Computed values

monoclinic hafnium oxide, Y-vacancy pair (YHf–VO), charge 0, spin 1/2, on the O site with 3 Hf at a mean 2.08 Å, about C1 symmetry, nucleus: O with 3 Hf at 2.05 to 2.11 Å, 2.11 Å from the atom with the most spin
functional: PBEsol on HSE06 geometries
¹⁷O isotropic hyperfine coupling constant: -4.27 MHz
anisotropic part b of the ¹⁷O hyperfine interaction (A∥ = a_iso + 2b): -2.84 MHz
Voronoi spin population of the atom: 0.048 electrons

low quartz (silica), substitutional Sc impurity at the Si site (ScSi), charge 0, spin 1/2, about C1 symmetry, nucleus: O with 1 Si at 1.59 Å and 1 Sc at 1.91 Å, 2.94 Å from the atom with the most spin
functional: PBEsol on HSE06 geometries
remark: HSE06, which gave the structure, may spread the hole too far
¹⁷O isotropic hyperfine coupling constant: -8.68 MHz
anisotropic part b of the ¹⁷O hyperfine interaction (A∥ = a_iso + 2b): -20.9 MHz
Voronoi spin population of the atom: 0.140 electrons

IGZO (P2/m, monoclinic), substitutional Sb impurity at the Ga site (SbGa), Ga and Zn ordered in rows, charge +1, spin 1/2, about Cs symmetry, nucleus: O with 1 Ga at 1.91 Å, 2 Zn at 2.06 Å and 1 Sb at 2.15 Å, 2.15 Å from the atom with the most spin
functional: DD-PBE0 on HSE06 geometries
remark: this charge is never the stable one
¹⁷O isotropic hyperfine coupling constant: -72.9 MHz
anisotropic part b of the ¹⁷O hyperfine interaction (A∥ = a_iso + 2b): -10.5 MHz
eQV_zz/h at the ¹⁷O nucleus: -2.33 MHz
Voronoi spin population of the atom: 0.070 electrons

α-alumina, H-H pair (Hᵢ–Hᵢ), charge +1, spin 1/2, about C1 symmetry, nucleus: O with 1 H at 1.76 Å and 4 Al at 1.87 to 2.01 Å, 1.76 Å from the atom with the most spin
functional: PBEsol on HSE06 geometries
remark: this charge is never the stable one
¹⁷O isotropic hyperfine coupling constant: -48.5 MHz
anisotropic part b of the ¹⁷O hyperfine interaction (A∥ = a_iso + 2b): -15.5 MHz
eQV_zz/h at the ¹⁷O nucleus: 1.58 MHz
Voronoi spin population of the atom: 0.092 electrons

bixbyite In2O3 (Ia-3), N on O's site next to N on O's site, charge +3, spin 1/2, about C1 symmetry, nucleus: O with 4 In at 2.12 to 2.23 Å, 2.82 Å from the atom with the most spin
functional: hybrid DFT (HSE06)
¹⁷O isotropic hyperfine coupling constant: -0.43 MHz
anisotropic part b of the ¹⁷O hyperfine interaction (A∥ = a_iso + 2b): -4.02 MHz
eQV_zz/h at the ¹⁷O nucleus: -1.76 MHz
asymmetry parameter of the electric-field-gradient (EFG) tensor: 0.76
Voronoi spin population of the atom: 0.022 electrons
Np↑ − Np↓ in the atom's PAW sphere: 0.018 electrons

HfZrO4 (Pc), Cu on Hf's site, polar orthorhombic phase, Hf and Zr in alternate (001) planes, charge 0, spin 3/2, about C1 symmetry, nucleus: O with 1 Cu at 2.05 Å, 2 Zr at 2.13 to 2.33 Å and 1 Hf at 2.24 Å, 2.05 Å from the atom with the most spin
functional: PBEsol on HSE06 geometries
remark: a lower, rearranged state exists
¹⁷O isotropic hyperfine coupling constant: -14.1 MHz
anisotropic part b of the ¹⁷O hyperfine interaction (A∥ = a_iso + 2b): -8.30 MHz
eQV_zz/h at the ¹⁷O nucleus: -3.24 MHz
Voronoi spin population of the atom: 0.154 electrons

wurtzite zinc oxide, N-vacancy pair (NO–VZn), charge -2, spin 1/2, about Cs symmetry, nucleus: O with 4 Zn at 1.95 to 1.99 Å, 3.26 Å from the atom with the most spin, mean of 2 alike
functional: r²SCAN on HSE06 geometries
remark: in a test radical the isotropic part was over 25% off the all-electron value
¹⁷O isotropic hyperfine coupling constant: 2.64 MHz
anisotropic part b of the ¹⁷O hyperfine interaction (A∥ = a_iso + 2b): -0.17 MHz

anatase TiO2 (I41/amd), Fe on Ti's site, charge +1, spin 3/2, about D2d symmetry, nucleus: O with 3 Ti at 1.93 to 1.97 Å, 4.24 Å from the atom with the most spin, mean of 8 alike
functional: r²SCAN on HSE06 geometries
remark: a lower, rearranged state exists; in a test radical the isotropic part was over 25% off the all-electron value
¹⁷O isotropic hyperfine coupling constant: -0.20 MHz
anisotropic part b of the ¹⁷O hyperfine interaction (A∥ = a_iso + 2b): -0.26 MHz

hafnium silicate (I4₁/amd, tetragonal), substitutional Ge impurity at the Hf site (GeHf), charge -1, spin 1/2, about C2v symmetry, nucleus: O with 1 Si at 1.63 Å, 1 Ge at 2.07 Å and 1 Hf at 2.23 Å, 2.07 Å from the atom with the most spin, mean of 2 alike
functional: hybrid DFT (HSE06)
remark: this charge is never the stable one
¹⁷O isotropic hyperfine coupling constant: -103 MHz
anisotropic part b of the ¹⁷O hyperfine interaction (A∥ = a_iso + 2b): -12.7 MHz
Voronoi spin population of the atom: 0.082 electrons
atomic s spin population ρs (PAW sphere): 0.012 electrons
Np↑ − Np↓ in the atom's PAW sphere: 0.064 electrons

monoclinic zirconia, substitutional Fe impurity at the Zr site (FeZr), charge +1, spin 5/2, about C1 symmetry, nucleus: O with 1 Fe at 2.07 Å and 3 Zr at 2.11 to 2.24 Å, 2.07 Å from the atom with the most spin
functional: PBEsol on HSE06 geometries
remark: not a gapped ground state in this method
¹⁷O isotropic hyperfine coupling constant: -12.7 MHz
anisotropic part b of the ¹⁷O hyperfine interaction (A∥ = a_iso + 2b): -2.94 MHz
eQV_zz/h at the ¹⁷O nucleus: -1.77 MHz
Voronoi spin population of the atom: 0.124 electrons